Within r2SCAN+rVV10, an MFM capacitor at V = 0 (film: Pca21 Hf0.5Zr0.5O2 (001), both electrodes: TiN (111) with Ti termination) (8 cation planes thick, ordered alloy, rock-salt TiN strained to fit the film, abrupt single-domain model, polarization counted from cubic fluorite, with 1 O removed for each outermost cation at its top interface, polarized away from the top interface, at the interface that the polarization points toward) (remark: not checked against measurements; the film became distorted at an interface; the film reconstructed here) is found to have an areal density of O(film)–Ti(electrode) contacts of 22.7 per nm², a shortest O(film)–Ti(electrode) distance of 2.08 Å, a mean interfacial bond length between film O and electrode Ti of 2.18 Å, an areal density of Hf(film)–Ti(electrode) contacts of 12.6 per nm², a shortest Hf(film)–Ti(electrode) distance of 2.87 Å and a mean interfacial bond length between film Hf and electrode Ti of 3.27 Å.